Computed values

We ran PET-OMAD-S (machine-learned potential) on V_Ca[0] in Zn₆Ca₂Si₃ (P31m, trigonal) (33-atom cell, from the pure elements) and found that its formation energy is 2.88 eV.

We ran r2SCAN+SOC on the (11-20) surface of In2Al2N3P (P3m1) (6.8 Å film) and found that its theoretical band gap is 1.06 eV.

When a (101̄0)-oriented Al₂Pt₃Sc surface (P6₃/mmc, hexagonal) (3.7 Å film) is calculated with HSE12s (remark: doubtful: it includes the strain energy of another functional's geometry), the surface energy is 2.00 J/m².

We ran r²SCAN on a (110) film of ZrTe (about 10 Å thick) and found that its theoretical band gap is 0.00 eV.

When a (112̄0)-oriented PdBaP surface (P6̄m2, hexagonal) (4.2 Å film) is calculated with r²SCAN (remark: doubtful), the density of states within about 0.2 eV of the Fermi level is 0.898 states/eV per atom.

When a (0001) film of Co (about 15 Å thick) is calculated with GGA-PBEsol, the lattice constant a is 4.514 Å, the mean distance to the nearest neighbour is 2.295 Å and the height between the outermost atoms is 13.31 Å.

When a (100)-oriented BiIrSb surface (P2₁/c, monoclinic) (6.1 Å film) is calculated with HISS+SOC (remark: doubtful: it includes the strain energy of another functional's geometry), the surface energy is 0.88 J/m².

We ran PBEsol+SOC on a (010)-oriented NiTiHfSi₃ surface (Amm2, orthorhombic) (3.7 Å film) and found that its work function is 4.27 eV.

When ZrVAg (P4/nmm) is calculated with r2SCAN+SOC, the density of states within about 0.2 eV of the Fermi level is 0.841 states/eV per atom.

We ran optPBE-vdW on a (010)-oriented BiOsSe surface (P2₁/c, monoclinic) (12.8 Å film) and found that its electron affinity is 4.57 eV.

We ran PBEsol+DMFT on TaCo2Al (Fm-3m) and found that its largest lasting moment of a d shell in the paramagnet is 0.474 μB and its largest instantaneous moment of a d shell is 1.449 μB.

When TiHfTe₄ (Imma, orthorhombic) is calculated with HISS, the density of states within about 0.4 eV of the Fermi level is 0.100 states/eV per atom.

When Al₄Te₃SSe₂ (Cm, monoclinic) is calculated with PET-MAD-S 1.6 (machine-learned potential), the shear modulus (Hill average) is 9.91 GPa, the Young's modulus (Hill average) is 25.87 GPa, the highest zone-centre vibration of the computed cell is 449.1 cm⁻¹, the energy of mixing from Al2S2Se and Al2Te2Se in the I41md structure is 10.98 meV/atom, the Poisson's ratio (Hill average) is 0.305 and the longitudinal speed of sound in a polycrystal is 3.154 km/s.

We ran GGA-PBEsol on a (101̄0)-oriented ZnCd₂S₃ surface (P6₃mc, hexagonal) (6.9 Å film) and found that its surface energy is 0.37 J/m².

We ran vdW-DF-cx on N_O in CaOF (C2/m, monoclinic) (12.5% N) (remark: doubtful) and found that its theoretical widest gap near the Fermi level is 2.084 eV.

When V₂Se (P4/nmm, tetragonal) is calculated with r²SCAN, the theoretical band gap is 0.00 eV.

We ran PET-OMAD-S (machine-learned potential) on InPd₂BaGe (P4/nmm, tetragonal) (remark: without LO-TO splitting) and found that its highest zone-center phonon frequency is 185 cm⁻¹.

When a (001)-oriented CsI₄ surface (P2₁/c, monoclinic) (5.1 Å film) is calculated with GGA-PBEsol, the surface energy is 0.07 J/m².

When a (010)-oriented Y₂S₂Se surface (Immm, orthorhombic) (10.7 Å film) is calculated with GLLB-SC, the theoretical band gap is 3.96 eV.

When GaMgSr (Pnma, orthorhombic) is calculated with r²SCAN, the density of states within about 0.4 eV of the Fermi level is 0.653 states/eV per atom.

When a (100)-oriented LiO₃ surface (Imm2, orthorhombic) (4.1 Å film) is calculated with MS1, the work function is 5.30 eV.

We ran MACE-MPA-0 (machine-learned potential) on Rh₁₂Nb₃Ta (Im3̄m, cubic) and found that its bulk modulus is 271 GPa.

When MnCu₄TeSe₃ (Cm, monoclinic) is calculated with r²SCAN, the density of states within about 0.4 eV of the Fermi level is 0.471 states/eV per atom, the spin polarisation near the Fermi level is 34.48 %, the largest spin moment on one atom is 3.912 μB and the energy of mixing from Cu4MnSe4 and Cu4MnTe4 in the I-42m structure is 4.380 meV/atom.

We ran HISS on the (10-10) surface of Sr2Au3Ga6 (P-62m) (20.3 Å film) and found that its work function is 3.46 eV.